Computed values

orthorhombic Ni2RhCo3Al2 (Fmmm)
functional: N12
remark: doubtful: the cell and its end members may not have kept one structure
energy of mixing from AlCo2Ni and AlRh2Ni in the P4/mmm structure: 37.14 meV/atom